Computed values

At the B2GP-PLYP-D3(BJ)//ωB97X-D3(BJ) level, the gas-phase electron-impact dissociative ionization e + SiHBrI$_{2}$ → SiHI$_{2}$⁺ + Br + 2e (remark: not checked against measurements) shows a thermochemical threshold energy at 0 K of 11.01 eV.
According to PBE0-D3(BJ)//ωB97X-D3(BJ), the gas-phase ion-pair formation e⁻ + VCl3(SMe) → VCl2(SMe)⁺ (rearranged) + Cl⁻ + e⁻ (remark: not checked against measurements) has a thermochemical threshold energy at 0 K of 8.30 eV.
According to r2SCAN-D4//ωB97X-D3(BJ), the gas-phase dissociative electron attachment e⁻ + TiMeCl → TiMe + Cl⁻ (remark: not checked against measurements) has a thermochemical threshold energy at 0 K of 1.37 eV.
At the B2GP-PLYP-D3(BJ)//ωB97X-D3(BJ) level, the gas-phase dissociative ionization e⁻ + ZnMe(hmds) → Zn(hmds)⁺ + CH3 + 2 e⁻ (hmds: bis(trimethylsilyl)amido) (remark: not checked against measurements) shows a thermochemical threshold energy at 0 K of 10.54 eV.
According to B2GP-PLYP-D3(BJ)//ωB97X-D3(BJ), the gas-phase dissociative electron attachment e⁻ + ZnH(OiPr) → ZnH + OiPr⁻ (remark: not checked against measurements) has a thermochemical threshold energy at 0 K of 2.08 eV.
At the r2SCAN-D4//ωB97X-D3(BJ) level, the gas-phase reaction e + BH(CO) → CO⁺ + BH + 2e (remark: not checked against measurements) shows a thermochemical threshold energy at 0 K of 16.67 eV.
According to r2SCAN-D4//ωB97X-D3(BJ), the gas-phase DEA reaction InHCl$_{2}$ + e⁻ → InHCl + Cl⁻ (remark: not checked against measurements) has a thermochemical threshold energy at 0 K of 0.29 eV.
According to CCSD(T)//ωB97X-D3(BJ), the gas-phase DEA reaction TaOCl$_{3}$ + e⁻ → TaCl$_{3}$ + O⁻ (remark: not checked against measurements; a ground state's spin is unsure) has a thermochemical threshold energy at 0 K of 6.78 eV.
At the ωB97M-V//ωB97X-D3(BJ) level, the I⁻ + CF$_{2}$Cl⁺ ion-pair channel of gas-phase CF$_{2}$ClI under electron impact (remark: not checked against measurements) shows a thermochemical threshold energy at 0 K of 7.50 eV.
According to ωB97M-V//ωB97X-D3(BJ), the gas-phase dissociative ionization e⁻ + MeOH → CH3⁺ + OH + 2 e⁻ (parent molecule: methanol) has a thermochemical threshold energy at 0 K of 13.63 eV.
According to PBE0-D3(BJ)//ωB97X-D3(BJ), the gas-phase dissociative electron attachment e⁻ + HfF4(NHMe2) → HfF3(NHMe2)⁻ + F (remark: not checked against measurements) has a thermochemical threshold energy at 0 K of 6.42 eV.
At the ωB97M-V//ωB97X-D3(BJ) level, the gas-phase dissociative ionization e⁻ + ZnEt2(py) → ZnEt(py)⁺ + C2H5 + 2 e⁻ (py: pyridine) (remark: not checked against measurements) shows a thermochemical threshold energy at 0 K of 7.42 eV.
According to ωB97M-V//ωB97X-D3(BJ), the gas-phase dissociative ionization e⁻ + SiF(OEt) → Si(OEt) + F⁺ + 2 e⁻ (remark: not checked against measurements) has a thermochemical threshold energy at 0 K of 24.01 eV.
At the r2SCAN-D4//ωB97X-D3(BJ) level, the gas-phase dissociative electron attachment e⁻ + SiMe2(SiMe3) → SiMe(SiMe3)⁻ + CH3 (remark: not checked against measurements) shows a thermochemical threshold energy at 0 K of 1.68 eV.
According to ωB97M-V//ωB97X-D3(BJ), the gas-phase ion-pair formation e⁻ + C3F8 → i-C3F7⁺ + F⁻ + e⁻ (parent molecule: octafluoropropane) (remark: not checked against measurements) has a thermochemical threshold energy at 0 K of 11.58 eV.
According to PBE0-D3(BJ)//ωB97X-D3(BJ), the gas-phase dissociative ionization e⁻ + SiClBr3 → SiClBr2 + Br⁺ + 2 e⁻ (remark: not checked against measurements) has a thermochemical threshold energy at 0 K of 15.48 eV.
According to B2GP-PLYP-D3(BJ)//ωB97X-D3(BJ), e + SiF(OH)$_{2}$ → OH + SiF(OH)+ + 2e (dissociative ionization, gas phase) (remark: not checked against measurements) has a thermochemical threshold energy at 0 K of 13.18 eV.
At the ωB97M-V//ωB97X-D3(BJ) level, the gas-phase dissociative ionization e⁻ + Si(iPr)Cl3 → SiCl3⁺ + iPr + 2 e⁻ (remark: not checked against measurements) shows a thermochemical threshold energy at 0 K of 11.55 eV.
At the CCSD(T)//ωB97X-D3(BJ) level, the H-loss channel forming ReH$_{2}$⁻ in DEA to gaseous ReH$_{3}$ (remark: not checked against measurements; a ground state's spin is unsure) shows a thermochemical threshold energy at 0 K of 1.17 eV.
At the PBE0-D3(BJ)//ωB97X-D3(BJ) level, the Cl-loss channel forming BI$_{2}$⁻ in DEA to gaseous BClI$_{2}$ (remark: not checked against measurements) shows a thermochemical threshold energy at 0 K of 3.17 eV.
According to B2GP-PLYP-D3(BJ)//ωB97X-D3(BJ), the gas-phase dissociative ionization e⁻ + GaMe(OiPr) → GaMe⁺ + OiPr + 2 e⁻ (remark: not checked against measurements) has a thermochemical threshold energy at 0 K of 10.22 eV.
According to PBE0-D3(BJ)//ωB97X-D3(BJ), the gas-phase DEA reaction SiFCl$_{2}$I + e⁻ → SiFCl$_{2}$ + I⁻ (remark: not checked against measurements) has a thermochemical threshold energy at 0 K of 0.19 eV.
At the B2GP-PLYP-D3(BJ)//ωB97X-D3(BJ) level, the gas-phase reaction e + Sc(SiH$_{3}$)Cl$_{2}$ → SiH$_{3}$⁺ + ScCl$_{2}$ + 2e (remark: not checked against measurements) shows a thermochemical threshold energy at 0 K of 10.54 eV.
According to ωB97M-V//ωB97X-D3(BJ), the gas-phase dissociative ionization e⁻ + CH3CHF → CH3CF⁺ + H + 2 e⁻ (parent molecule: 1-fluoroethyl radical) (remark: not checked against measurements) has a thermochemical threshold energy at 0 K of 12.63 eV.